formula	symmetry	functional	result
Ir2SrBa3O9	P-3m1, trigonal	r2SCAN	states at the Fermi level per eV per atom of its element (Ba 5d) 0.028; states at the Fermi level per eV per atom of its element (Sr 4d) 0.023; states at the Fermi level per eV per atom of its element (Ir 5d) 0.62; states at the Fermi level per eV per atom of its element (O 2p) 0.11
Ba6Sr7	R-3m	r2SCAN	states at the Fermi level per eV per atom of its element (Ba 5d) 0.63; states at the Fermi level per eV per atom of its element (Sr 4d) 0.62
Chevrel-phase Mo6SrSe8	-	r2SCAN	states at the Fermi level per eV per atom of its element (Sr 4d) 0.11; states at the Fermi level per eV per atom of its element (Mo 4d) 0.90; states at the Fermi level per eV per atom of its element (Se 4p) 0.33
Ti7Bi3	C2/m	r2SCAN	states at the Fermi level per eV per atom of its element (Ti 3d) 0.89; states at the Fermi level per eV per atom of its element (Bi 6s) 0.013; states at the Fermi level per eV per atom of its element (Bi 6p) 0.093
Sc3Zr2Zn3	Immm	r2SCAN	states at the Fermi level per eV per atom of its element (Sc 3d) 0.88; states at the Fermi level per eV per atom of its element (Zr 4d) 0.71; states at the Fermi level per eV per atom of its element (Zn 3d) 0.014
CoBi2O6	P321, trigonal	r2SCAN+U	states at the Fermi level per eV per atom of its element (Bi 6s) 0.33; states at the Fermi level per eV per atom of its element (Bi 6p) 0.040; states at the Fermi level per eV per atom of its element (Co 3d) 0.38; states at the Fermi level per eV per atom of its element (O 2p) 0.30
Sr4As	Pm-3m, cubic	r2SCAN+rVV10	states at the Fermi level per eV per atom of its element (Sr 4d) 0.50; states at the Fermi level per eV per atom of its element (As 4s) 0.004; states at the Fermi level per eV per atom of its element (As 4p) 0.15
antiperovskite SnCo3C	-	r2SCAN	states at the Fermi level per eV per atom of its element (Co 3d) 0.48; states at the Fermi level per eV per atom of its element (Sn 5s) 0.016; states at the Fermi level per eV per atom of its element (Sn 5p) 0.041; states at the Fermi level per eV per atom of its element (C 2p) 0.12